At the r²SCAN+SOC level, gold replacing magnesium in tetragonal MgZr$_{4}$Cu (space group P4/mmm) (sublattice concentration 1/4) shows a substitution energy of -1.22 eV. According to HSE06 hybrid DFT, lutetium replacing indium in zinc-blende InP (space group F-43m) (sublattice concentration 1/16) has a substitution energy of -1.43 eV.